Calculated properties

Formula, Space group, Case, Method, Density of electronic states g(E) within roughly 0.4 eV on either side of the Fermi level [states/eV per atom]
CaNb3O6, No. 71, -, r²SCAN+D3(BJ)-ATM, 0.332
Pd5AgZn4, No. 123, "neutral Zn-on-Pd antisite (ZnPd) (13-fold site), 40-atom cell", r²SCAN, 0.258